Simulation summary

## SrCa2F6 (Immm), (110) surface, 13.0 Å film
PBE+D3(BJ) results
CBM depth below vacuum: 1.36 eV

## trigonal InGa2As2Sb (P3m1), (11-20) face, 4.3-Å-thick slab
PBE results
CBM depth below vacuum: 3.76 eV

## BiSb3SeTe5 (Cm), sheet, 3 layers
r2SCAN+rVV10 results
remark: doubtful
CBM depth below vacuum: 4.26 eV

## GaAlN2 (P3m1), (11-20) surface, 4.7 Å film
PBE results
CBM depth below vacuum: 3.80 eV

## GeTiO3 (R-3), sheet, 1 layer
rSCAN results
CBM depth below vacuum: 4.00 eV

## monoclinic NaLiNb2Br12 (Pc), isolated sheet, N = 2 layers
HSE06@PBE results
remark: doubtful
CBM depth below vacuum: 4.58 eV

## Sn2SiGe3 (P3m1), (11-20) surface, 6.3 Å film, hydrogen-capped
PBE+D3 results
CBM depth below vacuum: 3.18 eV

## trigonal SnGe2SeTe2 (P3m1), (11-20) face, 8.5-Å-thick slab
HSE06@PBE results
CBM depth below vacuum: 3.93 eV

## orthorhombic Na3PN2O6 (Imm2), (0 1 0) face, 5.2-Å-thick slab
revPBE results
CBM depth below vacuum: 2.28 eV

## rhombohedral ordered In0.5Ga0.5Te (R-3m), (11-20) face, 4.2-Å-thick slab
RPBE results
CBM depth below vacuum: 4.54 eV

## 3R-WS2 (R3m), sheet, 1 layer
optB88-vdW results
CBM depth below vacuum: 4.00 eV

## SnGeS2Se2 (Pm), sheet, 2 layers
r2SCAN+rVV10 results
remark: doubtful
CBM depth below vacuum: 5.52 eV

## cubic diamond (carbon), (1 1 0) face, H-terminated 5.0 Å slab
revPBE+D3(BJ) results
CBM depth below vacuum: 1.09 eV

## γ-tellurium dioxide, (0 1 0) face, 7.7-Å-thick slab
PBE results
CBM depth below vacuum: 2.89 eV

## trigonal CdHgZnSe3 (P3m1), (11-20) face, 6.3-Å-thick slab
PW91 results
CBM depth below vacuum: 4.26 eV

## Ga2O3 (R-3), (11-20) surface, 5.1 Å film
r2SCAN+D4 results
CBM depth below vacuum: 4.67 eV
lab value: Ga2O3 (β): electron affinity = 4 eV (bulk)

## chalcopyrite copper aluminum diselenide (I-42d), (1 1 0) face, 8.0-Å-thick slab
PBE results
CBM depth below vacuum: 3.89 eV

## trigonal ordered Si0.5Ge0.25Sn0.25 (P3m1), (11-20) face, H-terminated 4.1 Å slab
rVV10 results
CBM depth below vacuum: 2.86 eV

## trigonal ordered CdS0.5Se0.5 (P3m1), (11-20) face, 8.6-Å-thick slab
HSE06+D3(BJ) results
CBM depth below vacuum: 3.97 eV

## HfSSe, sheet
HSE06 results
CBM depth below vacuum: 4.91 eV

## Ba2ScTaS6 (R-3), (11-20) surface, 3.5 Å film
WC results
CBM depth below vacuum: 5.22 eV

## rock-salt rubidium bromide, (1 1 0) face, 9.9-Å-thick slab
PBE results
CBM depth below vacuum: 1.76 eV

## rhombohedral YScO3 (yttrium scandate) (R3c), (11-20) face, 11.1-Å-thick slab
LDA results
CBM depth below vacuum: 2.65 eV

## orthorhombic ordered Mg0.5Zn0.5Te (Pmc2_1), (1 1 0) face, 3.9-Å-thick slab
LDA results
CBM depth below vacuum: 3.43 eV